Within DFT (r2SCAN), SrN6 in #70 (remark: of the electrons alone, at long wavelengths) is found to have a linear birefringence of 0.358. In the lab, SrSO4 (Pnma) shows a size of the birefringence of 0.009 (celestine, at 589 nm, gamma minus alpha). Within DFT (r2SCAN), celestine (SrSO4) in #62 (remark: of the electrons alone, at long wavelengths) is found to have a linear birefringence of 0.0115.